Computed values

Zn3PAt3 (Pm, #6) by r2SCAN+rVV10 → electron occupation of the 3d subshell per zinc atom 10, DOS-weighted average of E − E_VBM over occupied Zn 3d states -6.71 eV, electron occupation of the 3p subshell per phosphorus atom 4.6, DOS-weighted average of E − E_VBM over occupied P 3p states -2.16 eV, electron occupation of the 6p subshell per astatine atom 5.5, DOS-weighted average of E − E_VBM over occupied At 6p states -2.25 eV
GaPtMn2 (P4/mmm, #123) by DFT-r2SCAN → rigidity modulus 57.9 GPa, Young's modulus E 152 GPa, lateral contraction ratio ν 0.31, ρ 10.7 g/cc, bulk modulus B 135 GPa, elastic anisotropy (universal index) 1.6
TaHfLaO6 (P-31c, #163) by DFT-r2SCAN → density-of-states mass of conduction electrons 7.5 mₑ, effective density of states in the conduction band at 300 K 5.2e+20 per cm³, E_CB2 − E_CB1 0.00 eV, effective hole mass 2.3 mₑ, m*_DOS,h 5.1 mₑ, effective density of states in the valence band at 300 K 2.9e+20 per cm³
GaFe5Ti4 (P4/mmm, #123) by DFT-r2SCAN → shortest Ti–Fe bond length 2.50 Å, shortest Fe–Ga bond length 2.52 Å
BiTl2KBr6 (R3, #146) by r2SCAN+rVV10 → atomic volume 37 Å³ per atom
RuSn2 (I4/mcm) by DFT-r2SCAN → abs. cross section per particle volume (small sphere in water, 400–700 nm) 14 μm²/μm³, abs. cross section per particle volume (small sphere in water, 700–1350 nm) 6.1 μm²/μm³
Y3Zn4Sn2 (C2/m) by DFT-r2SCAN → N(E_F) with SOC 0.34 per eV per atom
PdMnLi4O6 (C2, #5) by r2SCAN+U → main component V_zz of the EFG tensor at Mn -0.53 ×10²¹ V/m², electric field gradient asymmetry η at the manganese nucleus 0.90, absolute value of eQV_zz/h at the manganese nucleus 4.26 MHz, position of the highest-frequency peak in the manganese NQR spectrum 1.15 MHz